Simulation summary

Within HSE06, an As-for-Si substitution next to a F-for-O substitution in α-quartz silicon dioxide (P3$_{2}$21) (remark: the host may rearrange around F_O(0)) is found to have a complex binding energy (neutral pair from neutral constituents, energy released on pairing) of 5.28 eV.
Within r2SCAN, the Sr$_{6}$Al$_{7}$O$_{16}$F (001) surface (I-42d) (terminated by AlF over 2 O and, on the other side, terminated by 2 O over Sr) is found to have a surface energy averaged over both terminations of 1.44 J/m² and an average isotropic surface stress (positive = tensile) of -0.2 N/m.
Within r2SCAN with HSE06 band edges, a N-for-O substitution in Li$_{5}$TlO$_{4}$ (P4$_{2}$/nmc) (at (x, y, z) = (0.25, 0.64, 0.02), Wyckoff 8g) is found to have a ZPL (e⁻ capture at q = 0) of 1.10 eV, a structural relaxation energy after a defect of charge 0 captures an electron of 0.57 eV, a mean phonon energy ħω for electron capture at q = 0 of 57 meV, a S (Huang–Rhys, lower bound) for e⁻ capture at q = 0 of 10.0, a configuration-coordinate crossing-point barrier for electron capture by the 0 charge state of 0.12 eV and an emission peak energy for radiative electron capture in charge state 0 of 0.52 eV.
Within r2SCAN with HSE06 band edges, a vacancy on the O sublattice in K$_{2}$Zn(H$_{2}$P$_{2}$O$_{7}$)$_{2}$·2H$_{2}$O (P-1) (most favourable growth environment for this defect, position 2i, (x, y, z) = (0.05, 0.21, 0.77)) (remark: further charges may be stable) is found to have a formation energy ΔE$_{f}$ with the Fermi level at the center of the bandgap of 1.68 eV.